DFT results

Sn2Cu5Ag (Pmm2, orthorhombic), neutral vacancy on the Cu sublattice (site 3 of 3), 32-atom cell / GGA-PBEsol / density of electronic states g(E) within roughly 0.4 eV on either side of the Fermi level 0.281 states/eV per atom
HfMgB4 (Pmmm, orthorhombic), neutral H at an interstitial site, 24-atom cell / GGA-PBEsol / density of electronic states g(E) within roughly 0.4 eV on either side of the Fermi level 0.187 states/eV per atom
germanium, neutral O at an interstitial site, 32-atom cell / GGA-PBEsol / density of electronic states g(E) within roughly 0.4 eV on either side of the Fermi level 0.031 states/eV per atom
ZnSiAsBi (R3m), P substituting for As, 1 in 7 / GGA-PBEsol / density of electronic states g(E) within roughly 0.4 eV on either side of the Fermi level 0.076 states/eV per atom